Simulation summary

Sr3Nb2TiO9 (space group P-3m1) by DFT (PBEsol) => a-axis lattice constant 5.625 angstrom, c-axis length 6.896 angstrom, ρ 5.630 g/cc, ⟨d_NN⟩ 2.145 angstrom, d_min(O–first shell) 1.972 angstrom, longest center-to-vertex distance in the O coordination polyhedron 2.009 angstrom